First-principles data

EuOI (P4/nmm) | DFT (r2SCAN) | mass density: 6.34 g/cm3 | energy relative to the most stable decomposition products: -77 meV atom⁻¹ | cohesive energy E_c: 4.58 eV per atom | DOS at the Fermi level: 0.73 per eV per atom
NpCo2Al (Fm-3m) | DFT (r2SCAN) | modulus of elasticity in shear: 50.8 GPa | elastic modulus: 134 GPa